Crystal, Symmetry, Case, Method, Remark, Hole mass (harmonic mean over directions) [m_e]
NbTaO5, "Cmcm, no. 63", P = 8 GPa, PBE, doubtful, 0.954
Ga4TeSe2S, "R3m, no. 160", -, PBE+D3(BJ), -, 0.279